Calculated properties

According to rev-vdW-DF2 with spin-orbit coupling, a 5-layer stack of WSe2 in AbA BcB CbC BcB AbA stacking (anion positions in capital letters, lowest atomic plane first) (remark: not checked against measurements) has a Γ-point valence band edge referenced to the upper vacuum level of -4.989 eV, a fraction of the VBM state localized on layer 1 from the bottom of 5 %, a fraction of the VBM state localized on layer 2 from the bottom of 26 %, a fraction of the VBM state localized on layer 3 from the bottom of 39 %, a fraction of the VBM state localized on layer 4 from the bottom of 26 % and a fraction of the VBM state localized on layer 5 from the bottom of 5 %. At the rev-vdW-DF2 level, a 5-layer stack of MoS2 in AbA CaC AbA CaC AcA stacking (anion positions in capital letters, lowest atomic plane first) (remark: not checked against measurements) shows a VBM energy with the top-side vacuum level set to zero of -5.497 eV and a conduction band minimum relative to the top vacuum level of -4.559 eV. At the GGA-PBEsol level, a two-dimensional α-type In2Se3 monolayer (ε_biaxial = +1%, optimised from a polar initial guess, 4-coordinated metal side down and 6-coordinated side up) (remark: not checked against measurements) shows a VBM energy with the top-side vacuum level set to zero of -6.390 eV and a conduction band minimum relative to the top vacuum level of -5.625 eV. At the optB86b-vdW level, a 4-layer stack of H-MoTe2 in AbA CaC AbA BaB stacking (anion positions in capital letters, lowest atomic plane first) (remark: not checked against measurements) shows a VBM energy with the top-side vacuum level set to zero of -4.975 eV and a conduction band minimum relative to the top vacuum level of -4.127 eV.